Ga2GeO6Zn (space group P-3m1) | HSE06+D3(BJ) | theoretical band gap 1.27 eV
NaCa2InBr6 (space group R3) | HSE06 | theoretical band gap 4.20 eV